DFT results

| compound | space group | method | near-Fermi-level density of states (DOS, window half-width ≈ 0.4 eV) [states/eV per atom] |
|---|---|---|---|
| CaZn2Al2 | #67 | LDA | 0.346 |